Simulation summary

PBEsol run on stannite GaZn2CuSe4 (space group I-42m, no. 121), neutral native Ga interstitial, 32-atom cell finished: largest atomic shift in the host crystal = 0.200 Å
LDA (VWN) run on 1T-TiSe2, ultrathin sheet, 4 layers finished: density of states N(E) averaged over approximately E_F ± 0.2 eV = 0.323 states/eV per atom
HSE06 run on PbSnZr2Ba4O12 (space group I4/mmm, no. 139) (remark: doubtful: it includes the strain energy of another functional's geometry) finished: mixing enthalpy with respect to P4/mmm Ba2ZrPbO6 and P4/mmm Ba2ZrSnO6 = -1.454 meV per atom
PBE run on arsenopyrite (FeAsS), (010) slab, 14.0 Å film (remark: doubtful: it includes the strain energy of another functional's geometry) finished: surface energy = 1.17 J/m2
rVV10 run on MoSSe (space group P3m1, no. 156), ultrathin sheet, 3 layers finished: computed smallest direct gap = 1.455 eV
PET-OMat-S (machine-learned potential) run on Al4As3P (space group P-43m, no. 215) finished: modulus of rigidity (Hill average) = 41.23 GPa, Hill-averaged Young's modulus = 103.6 GPa, elastic stiffness c11 = 108.5 GPa, elastic stiffness c12 = 51.86 GPa, elastic stiffness c44 = 53.02 GPa, maximum zone-centre phonon frequency ω_max of the modelled cell = 385.6 cm^-1
PET-OMat-S (machine-learned potential) run on Al3MgSi8 (space group R-3m, no. 166) finished: mean atomic volume = 18.1 Å3/atom
SevenNet-l3i5 (machine-learned potential) run on zinc-blende GaN (space group F-43m), S substituting for N, 1 in 16 finished: substitution energy E_sub = 0.87 eV